First-principles data

TiGaSb (P4/nmm) was studied in r2SCAN, where its ρλ along the worst axis equals 24.4 ×10⁻¹⁶ Ω m² and its transport spin polarization P$_{t}$ equals -8 %.

Sc$_{6}$Ge$_{2}$AsTe$_{3}$ (C2/m, #12) was studied in r2SCAN, where its ρλ along the worst axis equals 42.9 ×10⁻¹⁶ Ω m².

ordered LaGa$_{1.5}$Al$_{1.5}$ (P$\bar{6}$m2, #187) was studied in r2SCAN, where its ρλ along the worst axis equals 41.0 ×10⁻¹⁶ Ω m².

Sr2CaZn (Imm2) was studied in r2SCAN, where its ρλ along the worst axis equals 68.3 ×10⁻¹⁶ Ω m².

Within r2SCAN, Pd8PtGe2 (C2/m) is found to have a ρλ along the worst axis of 17.6 ×10⁻¹⁶ Ω m².

Within r2SCAN, Ni$_{3}$GaB (P6$_{3}$/mmc, #194) is found to have a ρλ along the worst axis of 12.0 ×10⁻¹⁶ Ω m².

Sc$_{2}$TiRh$_{5}$Si$_{2}$ (P4/mbm, #127) was studied in r2SCAN, where its ρλ along the worst axis equals 70.2 ×10⁻¹⁶ Ω m².

Mg$_{9}$Ag$_{11}$Al$_{4}$ (Cmmm, #65) was studied in r2SCAN, where its ρλ along the worst axis equals 20.1 ×10⁻¹⁶ Ω m².

Nb$_{3}$Mo$_{3}$Si$_{2}$ (R32, #155) was studied in r2SCAN, where its ρλ along the worst axis equals 20.8 ×10⁻¹⁶ Ω m².

HfTiAg (P4/nmm, #129) was studied in r2SCAN, where its ρλ along the worst axis equals 26.3 ×10⁻¹⁶ Ω m².

AgIn$_{3}$Bi (P2$_{1}$/m, #11) was studied in r²SCAN+rVV10, where its ρλ along the worst axis equals 20.5 ×10⁻¹⁶ Ω m².

Ba$_{2}$CaMg$_{2}$ (P2$_{1}$/m, #11) was studied in r2SCAN, where its ρλ along the worst axis equals 66.9 ×10⁻¹⁶ Ω m² and its transport spin polarization P$_{t}$ equals 7 %.

TiMn$_{3}$Pt$_{12}$ (P4/mmm, #123) was studied in r2SCAN, where its ρλ along the worst axis equals 13.8 ×10⁻¹⁶ Ω m² and its transport spin polarization P$_{t}$ equals 5 %.

Pt$_{2}$SnBi$_{3}$ (Pm, #6) was studied in r²SCAN+rVV10, where its ρλ along the worst axis equals 37.7 ×10⁻¹⁶ Ω m².

Within r2SCAN, LaPd$_{4}$As$_{3}$ (P4/mmm, #123) is found to have a ρλ along the worst axis of 20.3 ×10⁻¹⁶ Ω m².

Within r2SCAN, Sr3Ir4Zn2 (C2/m) is found to have a ρλ along the worst axis of 60.9 ×10⁻¹⁶ Ω m² and a transport spin polarization P$_{t}$ of 31 %.